derived from r2SCAN and from AFQMC on cohesion (with the RPA's size correction) run on MgZnS2 (space group P-4m2, No. 115) finished: cohesive energy by AFQMC per volume = 0.169 eV/Å³